Calculated properties

Ga5NAs4 (Imm2), (100) face, 3.8 Å film; r2SCAN+SOC; ionisation energy 5.8 eV
Sn4PtS10 (C2/m), nanosheet, 2 layers; rev-vdW-DF2; ionisation energy 6.5 eV
MgCdZnSe3 (P63mc), (10-10) face, 3.6 Å film; HSE06; ionisation energy 6.2 eV
YAgS2 (P-421m), (001) face, 16.3 Å film; r2SCAN+SOC; ionisation energy 5.4 eV
ZrRhAs (F-43m), (110) face, 8.5 Å film; r2SCAN+rVV10; ionisation energy 4.0 eV
RbCl3 (P-1), (100) face, 16.5 Å film; HSE06; ionisation energy 7.7 eV
Sr2Zn3O5 (Immm), (010) face, 4.2 Å film; HSE06; ionisation energy 5.7 eV
CoSI (C2/m), sheet, 1 layer; HSE06; ionisation energy 5.6 eV
Pb3Sn2SSe4 (I4/mmm), (100) face, 8.5 Å film; LDA; ionisation energy 4.7 eV
CdNiF4 (Cmmm), (010) surface, 10.4 Å film; vdW-DF2; ionisation energy 7.1 eV
K2Pd3Te4 (Fmmm), (001) face, 20.2 Å film; LDA; ionisation energy 3.8 eV
ordered TlBr0.8I0.2 (I4/mmm), (110) face, 6.6 Å film; HSE06; ionisation energy 5.6 eV
AgZnInSe3 (Cm), (010) face, 6.2 Å film; r2SCAN; ionisation energy 5.7 eV
Li2PbGeSe4 (I-42m), (100) face, 10.3 Å film; WC; ionisation energy 5.6 eV
SrCuBi (R3m), (11-20) face, 9.1 Å film; SOGGA; ionisation energy 3.4 eV
BaCaCdAs2 (Cmc21), (100) face, 6.6 Å film; TM; ionisation energy 3.7 eV